Q: What does hybrid DFT (HSE06) give for Cs2Rb2K4PdPt3Te8 [P1]?
A: The E_f is -0.96 eV per atom.

Q: What does DFT-PBEsol give for Cs2TlVSe4 [I-42m]?
A: The Hill-averaged shear modulus G_H is 4.36 GPa, the E_Hill is 12.07 GPa, the elastic stiffness coefficient c11 is 37.03 GPa, the elastic stiffness coefficient c12 is 5.79 GPa and the elastic stiffness coefficient c13 is 4.23 GPa.

Q: What does r2SCAN+SOC give for HfSnS2Te2 [Cm]?
A: The density of states N(E) averaged over approximately E_F ± 0.4 eV is 0.264 states/eV per atom.

Q: What does DFT-PBEsol give for a neutral Si vacancy (V_Si) (site 4 of 7) in PdNi7GeSi7 [Pm] (pure-element reservoirs, 32-atom supercell)?
A: The formation energy is 1.91 eV.

Task: estimate the DFT-PBEsol result for a neutral Co vacancy in FeCo2S4 [I41/amd] (28-atom cell).
Answer: density of states N(E) averaged over approximately E_F ± 0.4 eV 0.638 states/eV per atom

Q: What does DFT-PBEsol give for Ti2N2O [Cmc21] (remark: without LO-TO splitting)?
A: The highest Γ-point phonon frequency is 870 cm^-1.

Q: What does HSEsol give for Zr2InN [P63/mmc]?
A: The density of states N(E) averaged over approximately E_F ± 0.4 eV is 0.323 states/eV per atom.

Q: What does DFT (r2SCAN) give for an Au dopant on a Pb site (Au_Pb) in CsPbInCl6 [P312] (on 1 of 6 sublattice sites) (remark: doubtful: it includes the strain energy of another functional's geometry)?
A: The substitution energy E_sub is 3.33 eV.

Task: estimate the rev-vdW-DF2 result for the (010) face of SrCa2In2Ge [Cmcm] (5.8-Å-thick slab).
Answer: density of states N(E) averaged over approximately E_F ± 0.2 eV 0.592 states/eV per atom

Task: estimate the r2SCAN+SOC result for a Lu dopant on a Cd site (Lu_Cd) in CdSe [Fm-3m] (on 1 of 16 sublattice sites).
Answer: calculated E_LUMO − E_HOMO 0.000 eV

Q: What does TASK give for the (010) face of Sc3TeSe [P21/m] (3.9-Å-thick slab)?
A: The calculated band-gap energy is 0.00 eV.

Q: What does DFT (r2SCAN) give for Zn substituting for Fe in FePt6Cu [P4/mmm] (1 in 4)?
A: The substitution energy E_sub is -0.21 eV.